Computed values

CaZn<sub>2</sub>GaAl (Imm2, No. 44)
functional: MACE-MPA-0 (machine-learned potential)
remark: without LO-TO splitting
highest Γ-point phonon frequency: 226 cm-1

Tl<sub>2</sub>BaSn<sub>2</sub>Te<sub>4</sub> (C2/m, No. 12), +3% axial strain along [010] at fixed cross-section
functional: r2SCAN meta-GGA
elastic strain energy: 4.738 meV/atom
uniaxial stress σ (positive in tension): 1.316 GPa

ZrPd<sub>2</sub>P<sub>2</sub> (P-3m1, No. 164)
functional: DFT (PBEsol)
density of states N(E) averaged over approximately E<sub>F</sub> ± 0.2 eV: 0.626 states/eV per atom
G<sub>H</sub>: 61.34 GPa
Young's modulus (Voigt–Reuss–Hill average): 163.5 GPa
second-order elastic constant C<sub>11</sub>: 236.4 GPa
second-order elastic constant C<sub>12</sub>: 114.1 GPa
second-order elastic constant C<sub>13</sub>: 136.2 GPa

LiBiS<sub>2</sub> (R-3m, No. 166), (0001)-plane biaxial strain: +1.5%
functional: HSE06 hybrid DFT
calculated smallest direct gap: 1.955 eV

Sc3Sn (P63/mmc)
functional: HSEsol
cell volume per atom: 22 A^3/atom

CsLi5Bi2 (P3m1)
functional: r2SCAN meta-GGA
remark: without LO-TO splitting
highest Γ-point phonon frequency: 430 cm-1

MgYAu<sub>2</sub>Cd<sub>2</sub> (P-3m1, No. 164), (0001)-plane biaxial strain: +1%
functional: DFT (PBEsol)
cell volume per atom: 21 A^3/atom

HfFeNiSi<sub>2</sub> (I-4m2, No. 119)
functional: DFT (PBEsol)
second-order elastic constant C<sub>33</sub>: 338.1 GPa
second-order elastic constant C<sub>44</sub>: 112.2 GPa
isotropic Poisson ratio (VRH): 0.275
longitudinal sound speed in the polycrystalline material: 6.205 km/s
transverse sound velocity v<sub>t</sub> of the polycrystalline aggregate: 3.457 km/s
elastic Debye temperature θ<sub>D</sub>: 485.5 K

LiCu<sub>2</sub>Si (Fm-3m, No. 225)
functional: DFT (PBEsol)
density of states N(E) averaged over approximately E<sub>F</sub> ± 0.2 eV: 0.222 states/eV per atom
mean Fermi velocity ⟨v<sub>F</sub>⟩: 10.72 10⁵ m/s
G<sub>H</sub>: 61.87 GPa
Young's modulus (Voigt–Reuss–Hill average): 158.0 GPa
second-order elastic constant C<sub>11</sub>: 154.3 GPa
second-order elastic constant C<sub>12</sub>: 99.93 GPa

Ir<sub>4</sub>As<sub>4</sub>Te<sub>3</sub>Se (R3, No. 146)
functional: r2SCAN meta-GGA
calculated bandgap energy: 1.1 eV

Al<sub>2</sub>GaB<sub>2</sub>P<sub>5</sub> (Cm, No. 8), ε_[010] = +1.5%, uniaxial
functional: PET-OMAD-S (machine-learned potential)
remark: without LO-TO splitting
highest Γ-point phonon frequency: 685 cm-1

Cs2KBr3 (P-3m1)
functional: r2SCAN meta-GGA
electron effective mass: 0.39 m_0

CsSnH (Ama2, No. 40), [010]–[100] shear strain: +2.25%
functional: HSE06 hybrid DFT
calculated smallest direct gap: 1.128 eV
elastic strain energy: 0.145 meV/atom
shearing stress: 0.060 GPa

Pb3SSe2 (P-3m1)
functional: PET-MAD-S 1.6 (machine-learned potential)
cell volume per atom: 29 A^3/atom

LaSc<sub>5</sub>Al<sub>4</sub> (P4/mmm, No. 123)
functional: DFT (PBEsol)
E<sub>form</sub>: -0.4 eV/atom

Cs2MoOBr5 (I4mm)
functional: HSE06 hybrid DFT
calculated bandgap energy: 2.5 eV

LaZnSi (I41md)
functional: r2SCAN meta-GGA
lowest zone-center optical phonon frequency (negative if imaginary): 95.61 cm-1

ordered Hg<sub>0.75</sub>Zn<sub>0.25</sub>Te (Pm, No. 6), ε_[100] = -3.6%, uniaxial
functional: PET-MAD-S 1.6+D3(BJ) (machine-learned potential)
lowest zone-center optical phonon frequency (negative if imaginary): 16.31 cm-1

ScCdGaAl (Pmmm, No. 47)
functional: HSE06 hybrid DFT
transverse sound velocity v<sub>t</sub> of the polycrystalline aggregate: 3.128 km/s
elastic Debye temperature θ<sub>D</sub>: 388.9 K

Ga<sub>2</sub>Al<sub>2</sub>BAs<sub>5</sub> (R3m, No. 160), (10-10)-plane biaxial strain: +1.5%
functional: r2SCAN+rVV10
elastic strain energy: 5.009 meV/atom
average in-plane stress (σ<sub>xx</sub> + σ<sub>yy</sub>)/2 (tensile > 0): 2.515 GPa

NbTi<sub>2</sub>SiC<sub>4</sub> (P3m1, No. 156)
functional: r2SCAN+SOC
cell volume per atom: 13 A^3/atom

Cd<sub>3</sub>N (P-6m2, No. 187)
functional: r2SCAN meta-GGA
density of states N(E) averaged over approximately E<sub>F</sub> ± 0.2 eV: 0.511 states/eV per atom
mean Fermi velocity ⟨v<sub>F</sub>⟩: 4.904 10⁵ m/s

Ga4N3As (P3m1), +3% uniaxial strain along [1-100]
functional: r2SCAN meta-GGA
density of states N(E) averaged over approximately E<sub>F</sub> ± 0.2 eV: 0.072 states/eV per atom
elastic strain energy: 6.821 meV/atom
uniaxial stress σ (positive in tension): 5.543 GPa

In<sub>2</sub>Al<sub>2</sub>P<sub>3</sub>As (P3m1, No. 156)
functional: DFT (PBEsol)
remark: without LO-TO splitting
highest Γ-point phonon frequency: 430 cm-1